[r2SCAN on r2SCAN+rVV10 geometries] Mo(110) with half a monolayer of O adsorbed at three-fold hollows in a (2×1) pattern, surface Mo atom (bonded to 2 O and 10 Mo, and to Cl of the adsorbate; 1.0 Å below the adsorbate-free surface's top heavy atom) beside reacted AlCl3 (split into AlCl2 (on O) and Cl (on Mo)), at a coverage of 0.89/nm² (remark: other products may be lower): Bader charge on Mo in the ground state = 0.69 e, QTAIM charge of Mo in the presence of the core hole, including the hole's charge = 0.24 e
[r2SCAN] O vacancy in a stack of orthorhombic Hf₀.₅Zr₀.₅O₂ sandwiched between TiN(111) electrodes with an O excess of 5.6 nm⁻², 6.3×10¹³ defects/cm² in orthorhombic Hf₀.₅Zr₀.₅O₂, on sites bonded to 2 Hf and 2 Zr, 4.1 Å from the electrode's outermost atomic layer at interface 1 (remark: one site in one model): number of electrons donated to the metal gate by the defect, Bader partitioning = -0.46, nearest Hf-Hf distance spanning the vacancy = 3.26 Å
[r2SCAN] a-InGaZnO₄ obtained at a quenching rate of 270 K ps⁻¹, O atom (bonded to 2 In and 1 Zn at 1.91 to 2.17 Å), quenched sample no. 8, free of defects (remark: such values missed their lab check; a learned potential made the glass): ¹⁷O quadrupolar coupling constant C_Q = -3.54 MHz, asymmetry parameter of the nuclear quadrupole interaction = 0.87
[HSE06] HfO2 (Pca21), Ti on Hf's site next to a vacancy of O, in its lowest form at each charge (remark: the supercell may bias an open shell's anisotropy; not checked against measurements): change in defect formation energy at -1.5% volumetric strain under hydrostatic deformation, charge state +1, Fermi level at the VBM = -64 meV, change in defect formation energy at +1.5% volumetric strain under hydrostatic deformation, charge state +1, Fermi level at the VBM = 42 meV, E_form(ε_biax = -2%) − E_form(ε_biax = 0), (001) plane, q = +1, EF = EV = -40 meV, E_form(ε_biax = +2%) − E_form(ε_biax = 0), (001) plane, q = +1, EF = EV = -83 meV, ΔEf (q = +1, EF = E_VBM) at -1% strain under uniaxial stress along [100] = 1 meV, ΔEf (q = +1, EF = E_VBM) at +1% strain under uniaxial stress along [100] = -15 meV